Calculated properties

When pyrite-type PtSb2 [Pa-3] is calculated with LDA, the C33 is 251 GPa, the C44 is 53.4 GPa and the C66 is 53.4 GPa. When it is measured, the C44 is 59 GPa (pyrite, single crystal, 298 K, ultrasonic pulse-echo).
We ran revTPSS on rhombohedral bismuth ferrite and found that its E_f is -1.27 eV atom⁻¹.